formula & space group & case & functional & remark & result \\
\hline
tetragonal Fe$_3$B$_2$ & P4/mbm, No. 127 & at 3 GPa & TASK & - & mean density of states in a window of roughly ±0.2 eV centred on E$_F$ 0.366 states/eV per atom; spin polarisation of the electronic states near the Fermi level -35.63 %; largest single-site spin moment (m$_{max}$) 2.669 Bohr magnetons \\
tetragonal Ba$_2$Cu$_2$AsSbF$_2$ & P4mm, No. 99 & - & OFR2 & - & mean density of states in a window of roughly ±0.2 eV centred on E$_F$ 0.367 states/eV per atom \\
hexagonal CoNi$_3$ & P$\bar{6}$m2, No. 187 & +0.5% biaxial strain in the (0001) plane & HSE06 & doubtful: the average over energy may be far from the value at the Fermi level itself, and can even change the other way & mean density of states in a window of roughly ±0.2 eV centred on E$_F$ 0.463 states/eV per atom \\
monoclinic MnIr$_2$ & C2/m, No. 12 & - & r²SCAN & not the ground state; doubtful & mean density of states in a window of roughly ±0.2 eV centred on E$_F$ 0.922 states/eV per atom; arithmetic mean of the Voigt and Reuss shear moduli 188.4 GPa; E$_{Hill}$ 480.9 GPa; ν$_H$ 0.276; polycrystalline P-wave velocity 5.708 km/s; v$_t$ (polycrystal) 3.174 km/s \\
layered perovskite Sr$_2$MoO$_4$ & - & - & TPSS & - & mean density of states in a window of roughly ±0.2 eV centred on E$_F$ 0.356 states/eV per atom \\
NaTmSe2 & R-3m & - & PBEsol+SOC & - & mean density of states in a window of roughly ±0.2 eV centred on E$_F$ 2.070 states/eV per atom; largest single-site spin moment (m$_{max}$) 1.419 Bohr magnetons; maximum magnitude of the site-projected orbital moment 2.493 Bohr magnetons \\
tetragonal La$_2$TiZnAs$_2$O$_2$ & P$\bar{4}$m2, No. 115 & - & PBEsol & - & mean density of states in a window of roughly ±0.2 eV centred on E$_F$ 0.531 states/eV per atom \\
rhombohedral NbMoN$_2$ & R$\bar{3}$m, No. 166 & - & PBEsol & - & mean density of states in a window of roughly ±0.2 eV centred on E$_F$ 0.642 states/eV per atom; mean magnitude of the group velocity on the Fermi surface 5.522 10⁵ m/s \\
orthorhombic RuPd$_3$Ir$_2$Si$_3$ & Amm2, No. 38 & - & LAK & - & mean density of states in a window of roughly ±0.2 eV centred on E$_F$ 0.490 states/eV per atom \\
tetragonal GdMnSi & P4/nmm, No. 129 & -1% biaxial strain in the (100) plane & r²SCAN+SOC & - & mean density of states in a window of roughly ±0.2 eV centred on E$_F$ 0.602 states/eV per atom; largest single-site spin moment (m$_{max}$) 6.905 Bohr magnetons; maximum magnitude of the site-projected orbital moment 0.017 Bohr magnetons \\
hexagonal CoNiMn$_2$ & P$\bar{6}$m2, No. 187 & on the lattice of CoNiPt2 & r²SCAN+rVV10 & - & mean density of states in a window of roughly ±0.2 eV centred on E$_F$ 0.840 states/eV per atom; spin polarisation of the electronic states near the Fermi level -61.31 %; largest single-site spin moment (m$_{max}$) 3.846 Bohr magnetons \\
Hf3Sn & Cmcm & - & LAK & - & mean density of states in a window of roughly ±0.2 eV centred on E$_F$ 0.650 states/eV per atom \\
rhombohedral V$_2$Mn$_3$CoGe$_2$ & R3m, No. 160 & on the lattice of V2Mn3CoSn2 & PBEsol & doubtful: the average over energy may be far from the value at the Fermi level itself, and can even change the other way & mean density of states in a window of roughly ±0.2 eV centred on E$_F$ 0.413 states/eV per atom \\
orthorhombic Mg$_3$ScTe$_4$ & Cmmm, No. 65 & on the lattice of Mg3YTe4 & PBEsol+SOC & - & mean density of states in a window of roughly ±0.2 eV centred on E$_F$ 0.570 states/eV per atom \\
orthorhombic ZrTaPt$_8$ & Cmmm, No. 65 & - & PBEsol & - & mean density of states in a window of roughly ±0.2 eV centred on E$_F$ 1.047 states/eV per atom \\
orthorhombic La$_2$NiCuSi$_4$ & Amm2, No. 38 & - & r²SCAN & - & mean density of states in a window of roughly ±0.2 eV centred on E$_F$ 0.266 states/eV per atom \\
monoclinic PtZrSe$_3$Te & Pm, No. 6 & on the lattice of HfZrSe3Te & rev-vdW-DF2 & - & mean density of states in a window of roughly ±0.2 eV centred on E$_F$ 0.266 states/eV per atom \\
tetragonal Fe$_4$NiGa$_5$ & P4/mmm, No. 123 & - & rev-vdW-DF2 & - & mean density of states in a window of roughly ±0.2 eV centred on E$_F$ 0.972 states/eV per atom; spin polarisation of the electronic states near the Fermi level -57.74 %; largest single-site spin moment (m$_{max}$) 0.771 Bohr magnetons \\
Al2Zr2TeSe & P4mm & +2% biaxial strain in the (110) plane & PBEsol & - & mean density of states in a window of roughly ±0.2 eV centred on E$_F$ 0.692 states/eV per atom; E$_{strain}$ 4.956 meV per atom; average in-plane stress (σ$_{xx}$ + σ$_{yy}$)/2 (tensile > 0) 1.873 GPa \\
B2 ErZn & Pm$\bar{3}$m, No. 221 & - & r²SCAN & - & mean density of states in a window of roughly ±0.2 eV centred on E$_F$ 1.471 states/eV per atom; mean magnitude of the group velocity on the Fermi surface 2.092 10⁵ m/s; spin polarisation of the electronic states near the Fermi level -51.66 %; largest single-site spin moment (m$_{max}$) 2.776 Bohr magnetons \\
cubic Hf$_4$BC$_3$ & Pm$\bar{3}$m, No. 221 & +2.4% uniaxial strain along [111] & MS2 & - & mean density of states in a window of roughly ±0.2 eV centred on E$_F$ 0.261 states/eV per atom; E$_{strain}$ 8.004 meV per atom; σ (uniaxial, tension positive) 8.683 GPa \\
monoclinic Pt$_2$NiAg$_3$ & C2/m, No. 12 & on the lattice of Pt2NiCu3 & rVV10 & - & mean density of states in a window of roughly ±0.2 eV centred on E$_F$ 0.519 states/eV per atom \\
tetragonal Ti$_2$TaSn & P4$_2$/mmc, No. 131 & - & HSE06 & - & mean density of states in a window of roughly ±0.2 eV centred on E$_F$ 1.334 states/eV per atom \\
tetragonal MnFeCo$_3$Ni$_3$ & P4mm, No. 99 & - & SCAN & - & mean density of states in a window of roughly ±0.2 eV centred on E$_F$ 0.641 states/eV per atom; spin polarisation of the electronic states near the Fermi level -53.39 %; largest single-site spin moment (m$_{max}$) 3.360 Bohr magnetons \\